Calculated properties

At the DFT-r2SCAN level, TaMnPt2 (P4/mmm, No. 123) shows an interband ε2 (0.5 eV) of 16, an interband ε2 (0.75 eV) of 17, an interband ε2 (1 eV) of 19, an interband ε2 (1.25 eV) of 24, an interband ε2 (1.5 eV) of 35 and an interband ε2 (2 eV) of 31.